DFT results

formula & space group & theory & mn* parallel to the (001) plane [m_0] & c-axis electron effective mass [m_0] \\
\hline
ClK2LiO & P4/mmm & r²SCAN & 0.46 & 0.52 \\